DFT results

## tetragonal Mo₃P (trimolybdenum phosphide) (No. 121), selenium substitutional on phosphorus (Se_P), 25% Se substitution
r²SCAN+rVV10 results
average DOS within approximately ±0.4 eV of the Fermi level: 0.690 states/eV per atom

## monoclinic CoV₂S₄ (No. 12)
DFT-r2SCAN results
average DOS within approximately ±0.4 eV of the Fermi level: 0.617 states/eV per atom
Voigt–Reuss–Hill shear modulus: 83.32 GPa
isotropic Young's modulus in the Voigt–Reuss–Hill (VRH) scheme: 201.8 GPa
VRH Poisson's ratio: 0.211
longitudinal wave speed cL in a polycrystal: 6.901 km/s
shear sound speed (polycrystalline): 4.176 km/s

## monoclinic MgZnO₂ (No. 10), neutral oxygen vacancy (V_O) (next to 5 Mg and 1 Zn), 32-atom supercell, referenced to the pure elements
DFT-PBEsol results
formation energy E_f: 5.93 eV

## tetragonal Hf₅TaFe₄ (No. 123)
DFT-HSE06 results
remark: doubtful: it includes the strain energy of another functional's geometry
E_f: 0.13 eV atom⁻¹

## orthorhombic Ru₃CoRh₂Al₆ (No. 65)
DFT-PBEsol results
remark: doubtful: it relaxed to a cell whose proportions differ from the given one's by over 8%
cell volume per atom: 12.9 Å³ per atom

## rhombohedral CoNiCu₂ (No. 160), neutral antisite copper on the nickel sublattice (Cu_Ni), supercell of 36 atoms
DFT-PBEsol results
average DOS within approximately ±0.4 eV of the Fermi level: 0.865 states/eV per atom
electron spin polarization in an energy window around EF: -56.29 %
total spin moment per cell: 18.66 Bohr magnetons
highest spin magnetic moment among all atomic sites: 1.643 Bohr magnetons

## Mg2SeBr2 (C2/m)
AFQMC results
E_coh: 3.362 eV atom⁻¹

## orthorhombic Zn₂CdTe₃ (No. 36), (100) facet, t_film = 19.7 Å
DFT-PBEsol results
electron affinity (EA): 3.77 eV

## tetragonal LaY₃Ag₂ (No. 123), (110) facet, t_film = 7.6 Å
DFT-r2SCAN results
work function Φ: 3.08 eV

## In2GaP2Sb (Cm)
DFT-r2SCAN results
cell parameter along the b axis: 12.57 Å
D_calc: 5.030 g cm⁻³
average nearest-neighbour interatomic distance: 2.478 Å
mean bond length at the Ga site for 4-fold coordination: 2.499 Å

## cubic Na₃LiTi₄Ir₄Sn₄ (No. 215)
DFT-PBEsol results
cell volume per atom: 16.2 Å³ per atom

## Fe3Co2Pd4Ni3 (Pmm2), neutral Pd vacancy (site 2 of 4), 48-atom cell, from the pure elements
N12 results
remark: doubtful: it includes the strain energy of another functional's geometry
formation energy E_f: 2.32 eV

## Be6Mn8Si6O24SeS (P23)
LAK results
remark: not the ground state; doubtful: it includes the strain energy of another functional's geometry
enthalpy of mixing ΔH_mix from the P4̄3n end members Be₃Mn₄Si₃O₁₂S and Be₃Mn₄Si₃O₁₂Se: 0.791 meV atom⁻¹

## rhombohedral MgCd₅S₂Se₄ (No. 146), phosphorus substitutional on selenium (P_Se) (next to 3 Cd and 1 Mg), site fraction 1/8
vdW-DF2 results
total spin moment per cell: 0.996 Bohr magnetons
highest spin magnetic moment among all atomic sites: 0.247 Bohr magnetons

## rhombohedral InAl₆Sb₇ (No. 160), neutral aluminum vacancy (V_Al) (site 6 of 6), supercell of 42 atoms
DFT-r2SCAN results
remark: doubtful: the moment doesn't fit the electron count, so bands are partly filled on this k-mesh
total spin moment per cell: 1.667 Bohr magnetons
highest spin magnetic moment among all atomic sites: 0.190 Bohr magnetons

## CaPdAuAg (I-4m2)
PET-OMat-S (machine-learned potential) results
Voigt–Reuss–Hill shear modulus: 34.42 GPa
isotropic Young's modulus in the Voigt–Reuss–Hill (VRH) scheme: 90.45 GPa
single-crystal elastic constant C11: 106.9 GPa
single-crystal elastic constant C12: 61.55 GPa
single-crystal elastic constant C13: 68.31 GPa
single-crystal elastic constant C33: 123.3 GPa

## orthorhombic Zn₃MoN₄ (No. 31)
DFT-HSE06 results
calculated largest energy gap near the Fermi level: 3.280 eV
calculated electronic gap between occupied and empty levels: 3.280 eV

## triclinic In₃GaPAs₃ (No. 1), germanium substitutional on arsenic (Ge_As) (next to 4 In), site fraction 1/12
DFT-HSE06 results
remark: doubtful: it includes the strain energy of another functional's geometry
substitution energy: 1.85 eV

## rhombohedral Cd₄S₃Te (No. 160), (112̄0) facet, t_film = 4.2 Å
DFT-HSE06 results
calculated minimum direct energy gap: 2.979 eV

## trigonal NbVInC (No. 164)
DFT-HSE06 results
bulk modulus B: 164 GPa

## cubic YB₆ (yttrium hexaboride) (No. 221)
optB86b-vdW results
average DOS within approximately ±0.4 eV of the Fermi level: 0.121 states/eV per atom

## tetragonal MgPd₈ (No. 139), (100) facet, t_film = 16.5 Å
DFT-PBEsol results
work function Φ: 4.79 eV

## rhombohedral HfTi₆Sn₄ (No. 166), (101̄1) facet, t_film = 14.3 Å
DFT-PBEsol results
average DOS within approximately ±0.2 eV of the Fermi level: 1.031 states/eV per atom

## trigonal Ag₅Cu₄ (No. 157), (101̄0) facet, t_film = 16.5 Å
DFT (LDA) results
remark: doubtful: it includes the strain energy of another functional's geometry
specific surface energy: 1.41 J/m²

## trigonal Li₃AcBi₂ (No. 164), (112̄0) facet, t_film = 9.5 Å
optPBE-vdW results
electron affinity (EA): 3.21 eV

## monoclinic Zr₅NbC₅ (No. 12)
DFT-r2SCAN results
unit-cell edge length a: 10.40 Å
cell parameter along the b axis: 4.664 Å
unit-cell parameter c: 6.608 Å
D_calc: 6.648 g cm⁻³
average nearest-neighbour interatomic distance: 2.275 Å
conventional unit-cell parameter β: 108.4 °

## Ti4N (Cmmm), neutral Ti vacancy (15-fold site), 30-atom cell
TM results
average DOS within approximately ±0.4 eV of the Fermi level: 1.008 states/eV per atom

## trigonal IrRhCoCu (No. 156)
PET-OMat-S (machine-learned potential) results
lowest optical-branch frequency at the BZ center (negative for an imaginary mode): 78.29 cm⁻¹

## tetragonal Ti₆RuCu₅ (No. 99), neutral antisite titanium on the ruthenium sublattice (Ti_Ru), 48-atom supercell, referenced to the pure elements
PET-OMat-S (machine-learned potential) results
formation energy E_f: 0.86 eV

## Mg2Cu3P (P63/mmc)
HISS results
average DOS within approximately ±0.4 eV of the Fermi level: 0.134 states/eV per atom

## tetragonal Cs₂NaLaBr₂Cl₄ (No. 139)
DFT-PBEsol results
relative permittivity εr (electronic contribution, averaged over directions): 2.898
orientationally averaged refractive index in the long-wavelength limit: 1.702
birefringence n∥ − n⊥ relative to the optic axis: 0.017

## tetragonal Li₂InGaSe₄ (No. 82), lead substitutional on gallium (Pb_Ga), site fraction 1/5
r²SCAN+rVV10 results
substitution energy: 1.66 eV